Calculated properties

When orthorhombic ScC (Pnma, #62) is calculated with PBEsol, the E_f is -0.54 eV atom⁻¹.
We ran r2SCAN on a F_i center in monoclinic Zr8C4O3 (C2/m, #12) and found that its E_bind (single F interstitial) is 3.53 eV, its volume change on inserting one F atom is 3.6 Å³ and its ΔM_tot of the cell on adding one F atom is 0.00 μ_B.
When trigonal La3Bi2S (P-3m1, #164) is calculated with r2SCAN, the E_f is -1.63 eV atom⁻¹.
When Ba2SrUO6 (P21/c) is calculated with r2SCAN, the net magnetic moment μ is 0.00 μB/atom.
We ran r2SCAN on tetragonal CoTh5Se4 (I4/m, #87) and found that its elongation ratio of the Wulff shape is 1.07, its degree of flatness of the equilibrium particle shape is 1, its Wulff area fraction of the main facet family is 35 %, its average surface energy γ_avg of the Wulff particle is 0.81 J/m², its E_f of a 5 nm nanoparticle is -1.276 eV atom⁻¹ and its equilibrium morphology sphericity is 0.89.
When Sr7HfN6 (Pbcn) is calculated with r2SCAN, the net magnetic moment μ is 0.00 μB/atom.
We ran r2SCAN on orthorhombic YMnSn2 (Pbam, #55) and found that its E_f is -0.50 eV atom⁻¹.
When monoclinic Sr2Mg(PO4)2 (P21/c, #14) is calculated with r2SCAN, the volume is 13.3 Å³ per atom.
We ran HSE06 on hexagonal Sc4Al3C6 (P63/mmc, #194) and found that its calculated band gap is 0.00 eV.
When hexagonal Nb3AsTe3(12-31) surface (P63/m, #176) is calculated with r2SCAN, the surface energy γ is 0.73 J/m².
When CaBiO2Cl (P21/m) is calculated with r2SCAN, the E_f is -2.23 eV atom⁻¹.
We ran the study of a defect (r2SCAN, against HSE06's band edges, with one trapped carrier's self-interaction removed) on a Bi_Si center in tetragonal GeSiS4 (I-4, #82) and found that its ΔEf of the defect at midgap under optimal growth conditions for its formation is 1.77 eV.